Crystal  Space group  System  Method  Remark  Substitution energy [eV]
tetragonal ScTa2Al4  #139  Ti_Ta center, on 1 of 8 sublattice sites  PBEsol  -  -0.3
tetragonal Zr5Te4  #87  Y_Zr center (12-fold site), on 1 of 15 sublattice sites  r2SCAN+rVV10  -  0.5
Mg7Sn  I4/mmm  Bi substituting for Sn, 1 in 9  SevenNet-0 (machine-learned potential)  -  0.1
tetragonal TaMnPt2  #123  Nb_Ta center, on 1 of 8 sublattice sites  r2SCAN  -  0.0
tetragonal Zr4NiCu  #97  Nb_Zr center, on 1 of 16 sublattice sites  SevenNet-0 (machine-learned potential)  -  0.3
rhombohedral PtTe  #166  Mo_Pt center, on 1 of 14 sublattice sites  rVV10  -  1.4
HfFeAl5  P4/mmm  Mo substituting for Fe, 1 in 4  MACE-MPA-0 (machine-learned potential)  -  1.7
monoclinic TaNbAsP  #7  Ti_Ta center (site 1 of 2), on 1 of 8 sublattice sites  PET-OMAD-S (machine-learned potential)  -  -0.6
α-SnO  #129  Mn_Sn center, on 1 of 16 sublattice sites  rVV10  -  0.8
tetragonal Sr3CaFe4O12  #123  Zn_Fe center, on 1 of 8 sublattice sites  r2SCAN+rVV10  doubtful: it includes the strain energy of another functional's geometry  1.4
Ba2AuGa3Al4  P-4m2  Sr substituting for Ba, 1 in 8  PBEsol  -  0.0
monoclinic Sr2CaPt7Si2  #12  Ba_Sr center, on 1 of 6 sublattice sites  PET-OMat-S (machine-learned potential)  -  0.5